Computed values

| formula | system | theory | remark | result |
|---|---|---|---|---|
| chlorinated α-Al2O3(0001) (5.1 terminal Cl/nm², 5.1 bridging OH/nm²) | surface Al atom (bonded to 3 O and Cl, and to O of the adsorbate; 1.8 Å below the adsorbate-free surface's top heavy atom) beside the adsorbed product of the step O-H* + AlMe2(OiPr) → O-AlMe(OiPr)* + CH4, surface concentration Γ = 0.73 nm⁻² | r2SCAN ΔSCF on r2SCAN+rVV10 geometries | its lab check passed, but had no case like this; the product may have lower forms | ΔBE(Al 2p3/2) vs. the substrate peak 0.37 eV; initial-state Al 2p3/2 chemical shift referenced to the substrate signal 0.30 eV; relaxation contribution to the Al 2p3/2 chemical shift with respect to the substrate peak 0.07 eV |
| (0001) surface of AlN with three fluorine atoms for every four outermost aluminum atoms | surface Al atom (bonded to 3 N and F; 1.8 Å below the adsorbate-free surface's top heavy atom) beside intact adsorbed InMe3, surface concentration Γ = 1.00 nm⁻² | r2SCAN ΔSCF on r2SCAN+rVV10 geometries | its lab check passed, but had no case like this; the slab has an unscreened polarization field; partly dissociated, with a bond stretched by over 18%; the slab's own field lowers the top's lines by roughly 0.55 eV against the substrate's; at best metastable, as a reacted form is lower; a bond of the surface opens | ΔBE(Al 2p3/2) vs. the substrate peak 0.88 eV; initial-state Al 2p3/2 chemical shift referenced to the substrate signal 0.61 eV |
| hydroxylated anatase TiO2(001), with 4.7 terminal OH per nm² | Al atom (bonded to 3 Cl, and to O of the surface) of intact adsorbed AlCl3, coverage 0.78 per nm² | HSE06 ΔSCF on r2SCAN+rVV10 geometries | not checked against measurements; the real surface's full reconstruction is left out | EB(Al 2p3/2) − EB(Al 2p3/2 of Al bonded to 3 Cl in gas-phase AlCl3) -2.43 eV |
| p(2×2) asymmetric-dimer reconstruction of clean Ge(100) | Al atom (in C4H10AlO; bonded to O and C, and to 2 Ge of the surface) of the adsorbed product of the step AlMe2(OiPr) → AlMe(OiPr)* + Me*, surface concentration Γ = 0.78 nm⁻² | PBEsol ΔSCF on r2SCAN+rVV10 geometries | not checked against measurements; the product may have lower forms | Al 2p3/2 CLS (ref. Al bonded to O and 2 C in gas-phase DMAI) -0.86 eV |